According to PW91, HfSi$_{3}$CGe$_{3}$ (space group Pmm2, orthorhombic) (remark: doubtful: it includes the strain energy of another functional's geometry) has a ΔH$_{f}$ of 0.10 eV/atom.
According to BLYP, CoCu$_{3}$ (space group Cmmm, orthorhombic) (remark: doubtful: it includes the strain energy of another functional's geometry) has a ΔH$_{f}$ of 0.16 eV/atom.
According to SevenNet-l3i5 (machine-learned potential), HfZr$_{2}$NbSe$_{8}$ (space group Pmm2, orthorhombic) has a ΔH$_{f}$ of -0.91 eV/atom.
According to PBE, Ca$_{2}$ScTaO$_{6}$ (space group I4/m, tetragonal) has a ΔH$_{f}$ of -3.18 eV/atom.
At the MS2 level, Cd$_{2}$SeTe (space group R3m, rhombohedral) shows a ΔH$_{f}$ of -0.47 eV/atom.
As measured, Ge3N4 (phase not stated) has a formation enthalpy of -61.9 kJ/mol (298 K). At the PBE level, beta-germanium nitride (space group P6$_{3}$/m, hexagonal) (remark: doubtful: it includes the strain energy of another functional's geometry) shows a ΔH$_{f}$ of -0.02 eV/atom.
According to PBE+D3(BJ), Cd$_{7}$S$_{3}$Se$_{2}$Te$_{2}$ (space group Imm2, orthorhombic) (remark: doubtful: it includes the strain energy of another functional's geometry) has a ΔH$_{f}$ of -0.50 eV/atom.
At the SevenNet-0 (machine-learned potential) level, LaAuAl$_{3}$ (space group I4mm, tetragonal) shows a ΔH$_{f}$ of -0.67 eV/atom.
As measured, Ag2PbGeS4 (phase not stated) has a formation enthalpy of -303.6 kJ/mol (298 K, saturated solid solution based on the compound, extrapolated from 240-290 C, EMF). At the optB88-vdW level, Ag$_{2}$PbGeS$_{4}$ (space group Ama2, orthorhombic) (remark: doubtful: it includes the strain energy of another functional's geometry) shows a ΔH$_{f}$ of -0.42 eV/atom.
As measured, Cu3Au (Pm-3m) has a formation enthalpy of -26.8 kJ/mol (L12). According to PBEsol, auricupride (Cu$_{3}$Au) (remark: doubtful: it includes the strain energy of another functional's geometry) has a ΔH$_{f}$ of -0.03 eV/atom.
According to PBEsol, Mg$_{2}$CdZnO$_{4}$ (space group C2/m, monoclinic) has a ΔH$_{f}$ of -1.98 eV/atom.
According to PBEsol, HfNbB$_{4}$ (space group P6/mmm, hexagonal) has a ΔH$_{f}$ of -0.94 eV/atom.